Computed values

Compound & Symmetry & System & Functional & Remark & Result \\
\hline
Rb₂Ge₂Se₅ & No. 121 & - & r²SCAN+rVV10, without spin-orbit coupling, at 300 K & - & DOS effective mass of electrons mde 0.42 m_0; hole DOS mass 1.25 m_0 \\
Ba2AgHfAsO3 & P4/nmm & - & r²SCAN & - & theoretical density 7.71 g/cm3; energy above the convex hull of competing phases 164 meV per atom; cohesive energy of the solid 5.57 eV atom⁻¹ \\
Ba₆Ti₃O₁₀(O₂)₂ & No. 15 & - & r²SCAN+rVV10 & - & theoretical density 5.98 g/cm3; energy above the convex hull of competing phases 21 meV per atom; cohesive energy of the solid 6.04 eV atom⁻¹ \\
LiSr₂Mg₂ScN₄ & No. 11 & - & r²SCAN & - & ΔEf -1.02 eV atom⁻¹ \\
grossite (calcium dialuminate) & - & - & HSE & - & calculated band gap 5.87 eV \\
Ba₁₂Zn₁₂ZrSnS₂₈(121) slab & No. 87 & - & r²SCAN & - & specific surface energy 0.55 J/m² \\
Li₄HgSn₃F₁₈(0001) slab & No. 148 & - & r²SCAN+rVV10 & - & specific surface energy 0.64 J/m² \\
K₃Gd₃O₅NH(201̄) slab & No. 12 & - & r²SCAN & may be polar & specific surface energy 0.67 J/m² \\
beta-CdP2 & P43212 & - & r²SCAN & - & shear elastic modulus 30 GPa; elastic modulus 78 GPa \\
LiMgSbO₄ & No. 82 & - & HSE & - & calculated band gap 4.43 eV \\
InAsTe₃(001) slab & No. 11 & - & r²SCAN+rVV10 & - & specific surface energy 0.17 J/m² \\
ZrNb₂C₃ & No. 12 & compare: mixture & BEEF-vdW against the same mixture relaxed again & - & formation energy from competing phases (BEEF-vdW) 17 meV per atom \\
MnFe₃GeAs₃ & No. 6 & - & r²SCAN & - & K0 84 GPa \\
Ca2CdO3 & C2/m & - & HSE & - & calculated band gap 4.00 eV \\
YHf₂N₂ & No. 166 & - & r²SCAN & - & electron-phonon resistivity at 300 K 38.5 μΩ-cm \\
LaB₃C₃ clathrate & - & - & r²SCAN & - & calculated band gap 0.75 eV \\
Rb₃Mg₃CH₃Br₈ & No. 40 & - & r²SCAN+rVV10 & - & volume 24.9 Å³ per atom \\
Al₂PI₂Br & No. 122 & substitutional Te impurity at the I site & the study of a defect (r²SCAN, along one configuration coordinate) & - & full width at half maximum of the defect emission at 300 K 0.37 eV; Huang-Rhys factor of the defect 14.3 \\
AgIn₂₆As₂₆I & No. 160 & - & GGA-PBEsol & - & shear elastic modulus 25 GPa; elastic modulus 64 GPa \\
MoAlB MAB phase(010) slab & - & sites: 1 & RPA, on RPBE's structures & - & E_ads(H) from the RPA -0.68 eV \\
Y₅CuAgBi & No. 69 & - & GGA-PBEsol & - & ΔEf -0.41 eV atom⁻¹ \\
ScTaGe₄(100) slab & No. 38 & - & r²SCAN & on (100), next to Ta & energy barrier for H₂ dissociation from the molecularly adsorbed state (r²SCAN) 0.33 eV; energy of the H₂ dissociation transition state with the r2SCAN functional -0.20 eV \\
TaNbSn(001) slab & No. 129 & - & r²SCAN & on (001), next to Sn & r2SCAN activation energy for H₂O dissociation from the gas phase 0.94 eV; energy barrier for H₂O dissociation from the molecularly adsorbed state (r²SCAN) 1.08 eV; energy of the H₂O dissociation transition state with the r2SCAN functional 0.94 eV; r2SCAN final-state (FS) energy of H₂O split into neighbouring adsorbates 0.24 eV \\
Ba2WO5 & Pnma & - & r²SCAN, from the elastic constants & - & longitudinal elastic wave velocity of the polycrystalline aggregate 4.59 km/s; vt (polycrystal) 2.56 km/s; ΘD (elastic) 341 K \\